First-principles data

Crystal  Space group  Case  Method  Remark  ΔHf [eV/atom]  experiment
triclinic SrAu2BiF8  P-1, no. 2  -  SevenNet-l3i5 (machine-learned potential)  -  -2.08  -
triclinic C3H3P7S3  P-1, no. 2  -  rVV10  -  0.13  -
tetragonal Sc5Co4Pd  P4/mmm, no. 123  -  r2SCAN meta-GGA  -  -0.39  -
In2SSeTe  Pm  -  PET-OMat-S+D3(BJ) (machine-learned potential)  -  -0.46  -
monoclinic Ta2V4FeIr  Pm, no. 6  -  BLYP  doubtful: it includes the strain energy of another functional's geometry  -0.22  -
tetragonal Pb2Sn2SSe3  P4mm, no. 99  -  PET-OMAD-S (machine-learned potential)  -  -0.49  -
trigonal ScGa2Sb3As6  P3m1, no. 156  -  r2SCAN+D3(BJ)  -  -0.14  -
NbO2  I41/a  -  DFT (PBEsol)  -  -2.65  NbO2 (I): formation enthalpy -794.96 kJ/mol, or -2.7464 eV/atom (single crystal, 298.15 K, oxygen bomb calorimetry)
trigonal HfW4Si3C8  P3m1, no. 156  -  SevenNet-0 (machine-learned potential)  -  0.16  -
LiCu2TaSeS3  Imm2  -  DFT (PBEsol)  -  -0.77  -
tetragonal MgZn2S2Se  I4mm, no. 107  -  HSE06 hybrid DFT  doubtful: it includes the strain energy of another functional's geometry  -0.91  -
orthorhombic CsCaI3 (cesium calcium iodide)  Cmcm, no. 63  -  DFT (PBEsol)  -  -1.80  -
BaMnBi2O8  C2/m  -  r2SCAN meta-GGA  -  -1.45  -
tetragonal Hf2Ir2Co2InZn  P-4m2, no. 115  -  r2SCAN meta-GGA  -  -0.55  -
LaSn2NbO6  R-3  -  DFT (PBEsol)  -  -2.33  -
triclinic RbIBr6  P-1, no. 2  -  LAK  doubtful: it includes the strain energy of another functional's geometry  -0.78  -
monoclinic ZnNbVO6  Cm, no. 8  -  MS2  doubtful: it includes the strain energy of another functional's geometry  -2.22  -
orthorhombic VPdSi  Pnma, no. 62  -  r2SCAN meta-GGA  doubtful  -0.54  -
orthorhombic La3Cu  Cmcm, no. 63  -  r2SCAN meta-GGA  -  -0.08  -
tetragonal SnGe3Si6  I-4m2, no. 119  -  HSE06 hybrid DFT  doubtful: it includes the strain energy of another functional's geometry  0.06  -
trigonal TiRe3S4Se4  P3m1, no. 156  -  MACE-MPA-0 (machine-learned potential)  doubtful: it includes the strain energy of another functional's geometry  -0.41  -
monoclinic FrAgCu2S2  C2/c, no. 15  C2/c-ordered  r2SCAN meta-GGA  -  -0.59  -
Rb2CdPb  Cmcm  -  DFT (PBEsol)  -  -0.15  -
orthorhombic Sr3Ca3Zn2  Pmma, no. 51  -  PET-OMat-S (machine-learned potential)  -  -0.10  -